tetragonal HfMoNiSi2 (space group I-4m2), keeping the HfCoNiSi2 lattice / HSE12 (remark: without LO-TO splitting) / highest-frequency Γ mode without LO–TO splitting: 602 cm^-1
orthorhombic FrLiMgTeSe (space group C222_1) / DFT (PBEsol) / effective mass of electrons: 0.19 m0
tetragonal La2AsSe (space group P4/mmm) / AM05 / D(E) averaged from about 0.2 eV below to about 0.2 eV above EF: 0.423 states/eV per atom / mean carrier speed at the Fermi energy: 6.143 10⁵ m/s
rhombohedral SnSi9 (space group R3m) / r2SCAN meta-GGA (remark: doubtful) / phonon thermal conductivity along the c-axis at room temperature: 19.96 W/mK
Hf2Pd2LiAg (space group Amm2) / r2SCAN meta-GGA / heat of formation: -0.42 eV/atom
CaMg3Se4 (space group Cm), at 3 GPa / r2SCAN meta-GGA / maximum first-shell Mg–neighbour separation r_max: 2.762 Å / volumetric strain: -12.28 %
L21 TaRu2Al / BEEF-vdW / D(E) averaged from about 0.2 eV below to about 0.2 eV above EF: 0.029 states/eV per atom
AgInGa4Te3SSe4 (space group Cm) / DFT (PBEsol) / B0: 36 GPa
orthorhombic ScMo2B4 (space group Immm) / PET-OMAD-S (machine-learned potential) / heat of formation: -0.73 eV/atom
monoclinic Sr2In2O2Te3 (space group C2/m), keeping the Sr2Bi2O2Te3 lattice / DFT (PBEsol) / lowest q = 0 optical phonon frequency ν_opt (minus sign if imaginary): -34.40 cm^-1
orthorhombic Hf4CN3 (space group Pmmm) / DFT (PBEsol) (remark: doubtful: two programs disagree under PBEsol) / heat of formation: -1.70 eV/atom
hexagonal PtZn3 (space group P-6m2) / WC / D(E) averaged from about 0.2 eV below to about 0.2 eV above EF: 0.371 states/eV per atom / mean carrier speed at the Fermi energy: 7.495 10⁵ m/s